Relaxed structures from a DFT study of N2H4 adsorbed on Rh(111) precovered with 1.3 (Cp) per nm²

They can include metastable forms and reference structures, such as a clean host or a free molecule. Learned potentials proposed many of the starting structures, and made any amorphous part.

A slab (C10H14N2Rh100), relaxed in rev-vdW-DF2 with the first 50 atoms held:
126
Lattice="13.4753 0 0 -6.7377 11.67 0 0 0 22.5" pbc="T T F"
Rh 0 1.556 6
Rh 2.695 1.556 6
Rh 5.39 1.556 6
Rh 8.085 1.556 6
Rh 10.78 1.556 6
Rh -1.347 3.89 6
Rh 1.348 3.89 6
Rh 4.043 3.89 6
Rh 6.738 3.89 6
Rh 9.433 3.89 6
Rh -2.695 6.224 6
Rh 0 6.224 6
Rh 2.695 6.224 6
Rh 5.39 6.224 6
Rh 8.085 6.224 6
Rh -4.043 8.558 6
Rh -1.347 8.558 6
Rh 1.348 8.558 6
Rh 4.043 8.558 6
Rh 6.738 8.558 6
Rh -5.39 10.892 6
Rh -2.695 10.892 6
Rh 0 10.892 6
Rh 2.695 10.892 6
Rh 5.39 10.892 6
Rh 1.348 0.778 8.2
Rh 4.043 0.778 8.2
Rh 6.738 0.778 8.2
Rh 9.433 0.778 8.2
Rh 12.128 0.778 8.2
Rh 0 3.112 8.2
Rh 2.695 3.112 8.2
Rh 5.39 3.112 8.2
Rh 8.085 3.112 8.2
Rh 10.78 3.112 8.2
Rh -1.347 5.446 8.2
Rh 1.348 5.446 8.2
Rh 4.043 5.446 8.2
Rh 6.738 5.446 8.2
Rh 9.433 5.446 8.2
Rh -2.695 7.78 8.2
Rh 0 7.78 8.2
Rh 2.695 7.78 8.2
Rh 5.39 7.78 8.2
Rh 8.085 7.78 8.2
Rh -4.043 10.114 8.2
Rh -1.347 10.114 8.2
Rh 1.348 10.114 8.2
Rh 4.043 10.114 8.2
Rh 6.738 10.114 8.2
Rh 2.695 -0.001 10.351
Rh 5.396 -0.001 10.351
Rh 8.088 0.01 10.377
Rh 10.775 0.011 10.374
Rh 1.346 2.337 10.357
Rh 4.047 2.345 10.36
Rh 6.753 2.327 10.377
Rh 9.434 2.333 10.376
Rh 12.113 2.326 10.38
Rh -0.007 4.666 10.356
Rh 2.699 4.679 10.367
Rh 5.398 4.678 10.384
Rh 8.09 4.66 10.365
Rh 10.774 4.66 10.367
Rh -1.343 7.009 10.375
Rh 1.358 7.001 10.364
Rh 4.044 7.001 10.375
Rh 6.723 6.992 10.378
Rh 9.43 6.996 10.353
Rh -2.686 9.33 10.371
Rh 0.005 9.332 10.38
Rh 2.708 9.339 10.381
Rh 5.374 9.33 10.379
Rh 8.075 9.33 10.357
Rh 6.73 11.668 10.355
Rh 0.021 1.549 12.525
Rh 5.375 1.538 12.526
Rh 2.693 1.551 12.528
Rh -1.316 3.907 12.516
Rh 1.345 3.882 12.528
Rh 4.037 3.852 12.515
Rh 6.725 3.892 12.51
Rh -2.699 6.226 12.519
Rh 0.006 6.211 12.522
Rh 8.104 6.226 12.52
Rh -4.054 8.56 12.518
Rh 1.328 8.568 12.513
Rh 6.77 8.58 12.512
Rh -5.382 10.896 12.525
Rh -2.706 10.902 12.52
Rh -0.022 10.893 12.523
Rh 2.694 10.877 12.51
Rh 5.412 10.906 12.519
Rh 9.438 3.91 12.608
Rh 2.679 6.213 12.607
Rh -1.355 8.557 12.634
Rh 8.067 1.549 12.704
Rh 10.803 1.558 12.697
Rh 5.402 6.208 12.692
Rh 4.043 8.573 12.703
C 9.439 3.336 14.643
C 3.18 6.502 14.644
C 8.7 1.081 14.734
C 10.178 1.081 14.733
C 8.259 2.449 14.703
C 10.62 2.447 14.702
C 4.534 5.912 14.698
C 5.508 6.967 14.727
C 3.375 7.966 14.705
C 4.783 8.255 14.73
N -1.41 8.559 14.751
H -1.934 9.392 15.045
H 8.116 0.253 15.138
H 10.763 0.253 15.136
H 7.291 2.787 15.076
H 11.59 2.785 15.072
H 4.712 4.899 15.064
H -1.487 6.6 15.075
H 6.519 6.869 15.126
H -2.934 7.336 15.098
H 2.606 8.643 15.084
H -0.448 8.679 15.09
H 5.224 9.168 15.132
H 9.438 4.282 15.198
H 2.357 6.03 15.192
N -1.973 7.424 15.469

A slab (C10H14N2Rh100), relaxed in rev-vdW-DF2 with the first 50 atoms held:
126
Lattice="13.4753 0 0 -6.7377 11.67 0 0 0 22.5" pbc="T T F"
Rh 0 1.556 6
Rh 2.695 1.556 6
Rh 5.39 1.556 6
Rh 8.085 1.556 6
Rh 10.78 1.556 6
Rh -1.347 3.89 6
Rh 1.348 3.89 6
Rh 4.043 3.89 6
Rh 6.738 3.89 6
Rh 9.433 3.89 6
Rh -2.695 6.224 6
Rh 0 6.224 6
Rh 2.695 6.224 6
Rh 5.39 6.224 6
Rh 8.085 6.224 6
Rh -4.043 8.558 6
Rh -1.347 8.558 6
Rh 1.348 8.558 6
Rh 4.043 8.558 6
Rh 6.738 8.558 6
Rh -5.39 10.892 6
Rh -2.695 10.892 6
Rh 0 10.892 6
Rh 2.695 10.892 6
Rh 5.39 10.892 6
Rh 1.348 0.778 8.2
Rh 4.043 0.778 8.2
Rh 6.738 0.778 8.2
Rh 9.433 0.778 8.2
Rh 12.128 0.778 8.2
Rh 0 3.112 8.2
Rh 2.695 3.112 8.2
Rh 5.39 3.112 8.2
Rh 8.085 3.112 8.2
Rh 10.78 3.112 8.2
Rh -1.347 5.446 8.2
Rh 1.348 5.446 8.2
Rh 4.043 5.446 8.2
Rh 6.738 5.446 8.2
Rh 9.433 5.446 8.2
Rh -2.695 7.78 8.2
Rh 0 7.78 8.2
Rh 2.695 7.78 8.2
Rh 5.39 7.78 8.2
Rh 8.085 7.78 8.2
Rh -4.043 10.114 8.2
Rh -1.347 10.114 8.2
Rh 1.348 10.114 8.2
Rh 4.043 10.114 8.2
Rh 6.738 10.114 8.2
Rh 6.74 2.33 10.349
Rh 5.384 4.674 10.344
Rh 8.08 4.664 10.35
Rh -1.339 2.332 10.369
Rh 1.339 2.338 10.372
Rh 4.031 2.332 10.358
Rh 9.442 2.344 10.389
Rh 0.001 4.681 10.375
Rh 2.69 4.683 10.377
Rh 10.777 4.663 10.371
Rh -1.331 6.992 10.368
Rh 1.352 7.002 10.375
Rh 4.035 7.001 10.379
Rh 6.751 7.004 10.391
Rh 9.43 7.001 10.37
Rh -5.394 9.348 10.377
Rh -2.69 9.331 10.357
Rh 0.011 9.328 10.365
Rh 2.694 9.331 10.366
Rh 5.387 9.344 10.383
Rh -6.737 11.669 10.374
Rh -4.058 11.662 10.376
Rh -1.348 11.665 10.357
Rh 1.356 11.667 10.353
Rh 4.057 11.662 10.38
Rh 5.394 1.55 12.528
Rh 8.07 1.548 12.527
Rh 2.728 1.57 12.514
Rh 10.754 1.568 12.52
Rh -1.355 3.89 12.525
Rh 1.349 3.868 12.51
Rh 4.058 3.882 12.52
Rh 6.699 3.862 12.5
Rh -2.675 6.237 12.503
Rh 5.394 6.207 12.525
Rh 6.741 8.528 12.516
Rh -4.025 8.561 12.524
Rh -1.367 8.577 12.511
Rh 4.054 8.565 12.514
Rh -2.681 10.886 12.522
Rh 0.001 10.905 12.526
Rh 2.679 10.897 12.525
Rh 0.002 1.578 12.604
Rh 9.425 3.893 12.603
Rh 8.08 6.211 12.604
Rh 1.349 8.582 12.604
Rh -0.013 6.225 12.704
Rh 2.716 6.22 12.699
Rh -5.371 10.89 12.699
Rh 5.372 10.892 12.706
C 0.009 1.015 14.64
C 1.364 8.014 14.642
C 1.186 0.122 14.7
C 12.3 0.133 14.701
N 9 4.357 14.654
N 8.489 5.736 14.656
C 0.616 5.761 14.734
C 2.093 5.754 14.733
C 0.18 7.131 14.702
C 2.54 7.12 14.7
C -6 10.428 14.735
C 5.997 10.433 14.736
H 8.22 3.728 14.892
H 9.266 6.362 14.911
H 2.158 0.458 15.066
H 11.331 0.478 15.066
H 0.031 4.933 15.136
H 2.674 4.92 15.13
H -0.786 7.482 15.068
H 3.512 7.454 15.067
H -5.417 9.598 15.136
H 5.411 9.609 15.144
H 0.017 1.964 15.189
H 1.367 8.966 15.185
H 9.769 4.25 15.329
H 7.706 5.836 15.316

A slab (C10H14N2Rh100), relaxed in rev-vdW-DF2 with the first 50 atoms held:
126
Lattice="13.4753 0 0 -6.7377 11.67 0 0 0 22.5" pbc="T T F"
Rh 0 1.556 6
Rh 2.695 1.556 6
Rh 5.39 1.556 6
Rh 8.085 1.556 6
Rh 10.78 1.556 6
Rh -1.347 3.89 6
Rh 1.348 3.89 6
Rh 4.043 3.89 6
Rh 6.738 3.89 6
Rh 9.433 3.89 6
Rh -2.695 6.224 6
Rh 0 6.224 6
Rh 2.695 6.224 6
Rh 5.39 6.224 6
Rh 8.085 6.224 6
Rh -4.043 8.558 6
Rh -1.347 8.558 6
Rh 1.348 8.558 6
Rh 4.043 8.558 6
Rh 6.738 8.558 6
Rh -5.39 10.892 6
Rh -2.695 10.892 6
Rh 0 10.892 6
Rh 2.695 10.892 6
Rh 5.39 10.892 6
Rh 1.348 0.778 8.2
Rh 4.043 0.778 8.2
Rh 6.738 0.778 8.2
Rh 9.433 0.778 8.2
Rh 12.128 0.778 8.2
Rh 0 3.112 8.2
Rh 2.695 3.112 8.2
Rh 5.39 3.112 8.2
Rh 8.085 3.112 8.2
Rh 10.78 3.112 8.2
Rh -1.347 5.446 8.2
Rh 1.348 5.446 8.2
Rh 4.043 5.446 8.2
Rh 6.738 5.446 8.2
Rh 9.433 5.446 8.2
Rh -2.695 7.78 8.2
Rh 0 7.78 8.2
Rh 2.695 7.78 8.2
Rh 5.39 7.78 8.2
Rh 8.085 7.78 8.2
Rh -4.043 10.114 8.2
Rh -1.347 10.114 8.2
Rh 1.348 10.114 8.2
Rh 4.043 10.114 8.2
Rh 6.738 10.114 8.2
Rh 2.692 0.01 10.358
Rh 5.394 0.004 10.357
Rh 10.783 0.002 10.376
Rh 1.337 2.344 10.382
Rh 4.037 2.345 10.366
Rh 6.743 2.329 10.354
Rh 9.439 2.339 10.398
Rh 12.12 2.329 10.367
Rh 0.012 4.656 10.376
Rh 2.692 4.67 10.373
Rh 5.375 4.668 10.36
Rh 8.077 4.661 10.357
Rh 10.775 4.657 10.373
Rh -1.335 6.996 10.35
Rh 1.368 6.998 10.375
Rh 4.032 7.007 10.384
Rh 6.742 6.989 10.388
Rh 9.427 6.995 10.366
Rh -2.695 9.335 10.351
Rh 0.01 9.336 10.355
Rh 5.389 9.344 10.377
Rh 8.081 9.335 10.352
Rh 2.701 9.35 10.373
Rh 1.367 11.665 10.377
Rh 6.724 11.666 10.379
Rh 2.697 1.517 12.515
Rh 5.387 1.545 12.525
Rh 0.014 1.561 12.515
Rh 8.046 1.565 12.516
Rh -1.353 3.893 12.523
Rh 6.703 3.866 12.502
Rh -0.024 6.246 12.509
Rh 5.409 6.24 12.517
Rh -2.659 6.25 12.502
Rh 4.042 8.545 12.51
Rh -4.03 8.572 12.526
Rh -1.35 8.565 12.524
Rh 1.327 8.569 12.518
Rh 6.761 8.559 12.523
Rh -5.374 10.876 12.525
Rh -2.694 10.886 12.527
Rh -0.02 10.884 12.525
Rh 10.784 1.572 12.607
Rh 4.053 3.882 12.599
Rh 9.432 3.912 12.608
Rh 8.084 6.228 12.597
Rh 1.334 3.876 12.7
Rh 2.697 6.24 12.704
Rh 2.671 10.891 12.703
Rh 5.409 10.886 12.699
C 10.786 0.988 14.641
C 3.565 4.166 14.639
N 8.521 5.789 14.649
C 9.6 0.104 14.703
C 11.963 0.093 14.699
C 2.211 3.578 14.699
N 9 4.401 14.665
C 1.239 4.637 14.734
C 3.374 5.632 14.703
C 1.967 5.923 14.735
C 3.3 10.404 14.731
C 4.777 10.398 14.729
H 8.193 3.797 14.882
H 9.321 6.402 14.866
H 8.631 0.441 15.076
H 12.934 0.426 15.073
H 2.032 2.565 15.062
H 0.228 4.54 15.131
H 4.149 6.307 15.073
H 1.528 6.838 15.135
H 2.711 9.578 15.133
H 5.36 9.564 15.123
H 10.803 1.924 15.214
H 4.389 3.692 15.185
H 7.765 5.928 15.333
H 9.743 4.281 15.367

A slab (C10H14N2Rh100), relaxed in rev-vdW-DF2 with the first 50 atoms held:
126
Lattice="13.4753 0 0 -6.7377 11.67 0 0 0 22.5" pbc="T T F"
Rh 0 1.556 6
Rh 2.695 1.556 6
Rh 5.39 1.556 6
Rh 8.085 1.556 6
Rh 10.78 1.556 6
Rh -1.347 3.89 6
Rh 1.348 3.89 6
Rh 4.043 3.89 6
Rh 6.738 3.89 6
Rh 9.433 3.89 6
Rh -2.695 6.224 6
Rh 0 6.224 6
Rh 2.695 6.224 6
Rh 5.39 6.224 6
Rh 8.085 6.224 6
Rh -4.043 8.558 6
Rh -1.347 8.558 6
Rh 1.348 8.558 6
Rh 4.043 8.558 6
Rh 6.738 8.558 6
Rh -5.39 10.892 6
Rh -2.695 10.892 6
Rh 0 10.892 6
Rh 2.695 10.892 6
Rh 5.39 10.892 6
Rh 1.348 0.778 8.2
Rh 4.043 0.778 8.2
Rh 6.738 0.778 8.2
Rh 9.433 0.778 8.2
Rh 12.128 0.778 8.2
Rh 0 3.112 8.2
Rh 2.695 3.112 8.2
Rh 5.39 3.112 8.2
Rh 8.085 3.112 8.2
Rh 10.78 3.112 8.2
Rh -1.347 5.446 8.2
Rh 1.348 5.446 8.2
Rh 4.043 5.446 8.2
Rh 6.738 5.446 8.2
Rh 9.433 5.446 8.2
Rh -2.695 7.78 8.2
Rh 0 7.78 8.2
Rh 2.695 7.78 8.2
Rh 5.39 7.78 8.2
Rh 8.085 7.78 8.2
Rh -4.043 10.114 8.2
Rh -1.347 10.114 8.2
Rh 1.348 10.114 8.2
Rh 4.043 10.114 8.2
Rh 6.738 10.114 8.2
Rh 6.737 2.326 10.34
Rh -0.001 0.001 10.376
Rh -1.335 2.323 10.372
Rh 1.336 2.326 10.376
Rh 4.037 2.324 10.358
Rh 9.44 2.323 10.361
Rh -2.692 4.67 10.358
Rh 0.001 4.676 10.358
Rh 2.696 4.67 10.356
Rh 5.392 4.675 10.365
Rh 8.084 4.676 10.366
Rh -1.351 7.018 10.379
Rh 1.351 7.017 10.378
Rh 4.061 7.001 10.387
Rh 6.739 7.02 10.352
Rh 9.419 7.001 10.385
Rh -5.388 9.348 10.366
Rh -2.686 9.326 10.374
Rh 0 9.332 10.376
Rh 2.686 9.327 10.376
Rh 5.385 9.354 10.377
Rh -4.046 11.661 10.372
Rh -1.343 11.656 10.368
Rh 1.344 11.656 10.369
Rh 4.048 11.656 10.375
Rh 2.725 1.58 12.514
Rh 5.394 1.56 12.524
Rh 8.082 1.563 12.524
Rh 10.751 1.576 12.51
Rh 6.739 3.84 12.498
Rh -1.349 3.907 12.52
Rh 1.352 3.909 12.526
Rh 4.037 3.88 12.528
Rh 9.438 3.877 12.528
Rh -2.713 6.206 12.529
Rh -0.004 6.191 12.511
Rh 2.707 6.209 12.526
Rh 4.038 8.548 12.527
Rh -4.051 8.553 12.525
Rh 6.736 8.562 12.494
Rh -2.716 10.902 12.512
Rh 2.706 10.897 12.509
Rh 5.393 6.217 12.602
Rh 8.077 6.207 12.601
Rh -5.378 10.887 12.611
Rh 0 10.912 12.607
Rh 0.01 1.585 12.689
Rh -1.368 8.55 12.698
Rh 1.36 8.551 12.699
Rh 5.38 10.886 12.714
C 0.001 10.34 14.643
C -5.882 11.195 14.645
C 12.014 0.055 14.733
C 0.698 0.995 14.693
C -0.701 1.321 14.726
N 6.015 6.029 14.653
N 7.469 6.254 14.656
C -0.751 8.088 14.73
C 0.727 8.079 14.731
C 1.176 9.444 14.703
C -1.183 9.458 14.7
C 6.221 10.642 14.712
H 5.848 5.033 14.862
H 7.646 7.22 14.962
H 1.49 1.655 15.051
H -1.114 2.252 15.115
H 1.304 7.242 15.128
H -1.337 7.258 15.129
H 6.011 9.644 15.101
H -2.151 9.806 15.065
H 2.146 9.777 15.075
H 4.263 11.66 15.134
H -5.07 10.72 15.207
H 0.006 11.291 15.187
H 7.942 5.586 15.278
H 5.547 6.622 15.352
